First-principles data

* Cs4TaNb3N8 (space group P-4): PBEsol onset of strong absorption (10 per μm) 2.204 eV, reflectance at 589 nm 32.03 %, refractive index at 589 nm 3.586, extinction coefficient at 589 nm 0.267, refractive index at 193 nm 2.213, extinction coefficient at 193 nm 1.252
* InBiSi2O7 (space group No. 5): PBEsol onset of strong absorption (10 per μm) 4.107 eV, reflectance at 589 nm 12.46 %, refractive index at 589 nm 2.091, extinction coefficient at 589 nm 0.000, refractive index at 193 nm 2.093, extinction coefficient at 193 nm 1.041
* Na2HgSiSSe3 (space group No. 8), fixed Ag2HgSiSSe3 cell: r2SCAN onset of strong absorption (10 per μm) 2.200 eV, reflectance at 589 nm 25.95 %, refractive index at 589 nm 3.044, extinction coefficient at 589 nm 0.299, refractive index at 193 nm 2.211, extinction coefficient at 193 nm 1.105
* Cd3Ga3Si2SbO14 (space group No. 150): TASK onset of strong absorption (10 per μm) 5.388 eV, reflectance at 589 nm 7.095 %, refractive index at 589 nm 1.726, extinction coefficient at 589 nm 0.000, refractive index at 193 nm 1.895, extinction coefficient at 193 nm 0.240
* Mg2Hg3S5 (space group No. 119): HSE06 onset of strong absorption (10 per μm) 2.946 eV, reflectance at 589 nm 22.19 %, refractive index at 589 nm 2.756, extinction coefficient at 589 nm 0.244, refractive index at 193 nm 2.413, extinction coefficient at 193 nm 0.715
* CrBO4 (space group No. 82): HSE06 onset of strong absorption (10 per μm) 2.768 eV, reflectance at 589 nm 13.93 %, refractive index at 589 nm 2.191, extinction coefficient at 589 nm 0.000, refractive index at 193 nm 2.487, extinction coefficient at 193 nm 1.068
* HIrS2 (space group No. 31): HSE06+D3(BJ) onset of strong absorption (10 per μm) 2.165 eV, refractive index at 193 nm 1.967, extinction coefficient at 193 nm 1.462
* Zn5CdGeO8 (space group No. 71): r2SCAN onset of strong absorption (10 per μm) 3.665 eV, reflectance at 589 nm 13.20 %, refractive index at 589 nm 2.141, extinction coefficient at 589 nm 0.007, refractive index at 193 nm 2.062, extinction coefficient at 193 nm 0.719
* SiCl4 (space group C2/c): DD-r²SCANH onset of strong absorption (10 per μm) 10.16 eV, reflectance at 589 nm 4.876 %, refractive index at 589 nm 1.567, extinction coefficient at 589 nm 0.000, refractive index at 193 nm 1.673, extinction coefficient at 193 nm 0.000
* xenon (space group No. 69): LDA onset of strong absorption (10 per μm) 6.603 eV, reflectance at 589 nm 6.765 %, refractive index at 589 nm 1.703, extinction coefficient at 589 nm 0.000, refractive index at 193 nm 2.161, extinction coefficient at 193 nm 0.128; vs experimental value: Xe (solid, Fm-3m): refractive index = 1.49 (at 488 nm, 60 K)
* SiC (space group P3m1): PBEsol onset of strong absorption (10 per μm) 4.484 eV, reflectance at 589 nm 22.99 %, refractive index at 589 nm 2.842, extinction coefficient at 589 nm 0.000, refractive index at 193 nm 4.030, extinction coefficient at 193 nm 2.061; vs experimental value: SiC (hexagonal, P63mc): refractive index = 2.62 (single crystal, at 691.1 nm, 298 K)
* NaIrF6 (space group R-3m): r2SCAN onset of strong absorption (10 per μm) 2.941 eV, reflectance at 589 nm 10.36 %, refractive index at 589 nm 1.949, extinction coefficient at 589 nm 0.000, refractive index at 193 nm 2.194, extinction coefficient at 193 nm 0.194
* Rb2Ag2ZrSe4 (space group No. 21), under 2 GPa pressure: HSE06 onset of strong absorption (10 per μm) 3.477 eV, reflectance at 589 nm 17.02 %, refractive index at 589 nm 2.404, extinction coefficient at 589 nm 0.000, refractive index at 193 nm 1.872, extinction coefficient at 193 nm 1.162
* CaBi2GeO6 (space group No. 146), fixed CaBi2NbO6 cell: HSE06 onset of strong absorption (10 per μm) 4.109 eV, reflectance at 589 nm 16.02 %, refractive index at 589 nm 2.335, extinction coefficient at 589 nm 0.000, refractive index at 193 nm 2.275, extinction coefficient at 193 nm 1.532
* MnZr3O8 (space group No. 166), fixed MnRh3O8 cell: rev-vdW-DF2 onset of strong absorption (10 per μm) 2.719 eV, reflectance at 589 nm 21.58 %, refractive index at 589 nm 2.735, extinction coefficient at 589 nm 0.020, refractive index at 193 nm 2.013, extinction coefficient at 193 nm 1.087
* strontium aluminate (space group No. 4), -1.5% biaxial strain in (010), no Poisson relaxation: PBEsol onset of strong absorption (10 per μm) 5.753 eV, reflectance at 589 nm 7.805 %, refractive index at 589 nm 1.775, extinction coefficient at 589 nm 0.000, refractive index at 193 nm 2.184, extinction coefficient at 193 nm 0.242; vs experimental value: unstrained SrAl2O4 (P21): refractive index = 1.649 (at 589 nm, least principal value)
* LaMoN3 (space group Ama2), on the lattice of YMoN3: GW (G0W0@r²SCAN) onset of strong absorption (10 per μm) 3.005 eV, reflectance at 589 nm 25.51 %, refractive index at 589 nm 3.041, extinction coefficient at 589 nm 0.001, refractive index at 193 nm 2.378, extinction coefficient at 193 nm 1.647
* RbKNaSb (space group No. 186): PBEsol onset of strong absorption (10 per μm) 1.664 eV, reflectance at 589 nm 38.63 %, refractive index at 589 nm 2.927, extinction coefficient at 589 nm 1.912, refractive index at 193 nm 0.871, extinction coefficient at 193 nm 0.878
* In2CaF4 (space group No. 139): r²SCAN+rVV10 onset of strong absorption (10 per μm) 2.187 eV, reflectance at 589 nm 36.26 %, refractive index at 589 nm 4.025, extinction coefficient at 589 nm 0.104, refractive index at 193 nm 1.107, extinction coefficient at 193 nm 1.080
* AlGaN2 (space group No. 164): HSE06 onset of strong absorption (10 per μm) 5.639 eV, reflectance at 589 nm 16.26 %, refractive index at 589 nm 2.352, extinction coefficient at 589 nm 0.000, refractive index at 193 nm 3.095, extinction coefficient at 193 nm 0.414
* potassium hexabromotitanate (space group No. 87): HSEsol onset of strong absorption (10 per μm) 2.939 eV, reflectance at 589 nm 13.84 %, refractive index at 589 nm 2.184, extinction coefficient at 589 nm 0.000, refractive index at 193 nm 2.099, extinction coefficient at 193 nm 0.777
* As4Se2S3 (space group No. 15), ε_[100] = -3.6%, uniaxial: rev-vdW-DF2 onset of strong absorption (10 per μm) 1.371 eV, reflectance at 589 nm 42.94 %, refractive index at 589 nm 4.074, refractive index at 193 nm 1.544, extinction coefficient at 193 nm 1.855
* zinc selenate (space group No. 88): r²SCAN+D3(BJ) onset of strong absorption (10 per μm) 4.397 eV, reflectance at 589 nm 11.07 %, refractive index at 589 nm 1.997, extinction coefficient at 589 nm 0.000, refractive index at 193 nm 1.983, extinction coefficient at 193 nm 0.552
* SrB2PtO6 (space group R-3): BEEF-vdW onset of strong absorption (10 per μm) 2.470 eV, reflectance at 589 nm 20.17 %, refractive index at 589 nm 2.630, extinction coefficient at 589 nm 0.002, refractive index at 193 nm 1.770, extinction coefficient at 193 nm 0.318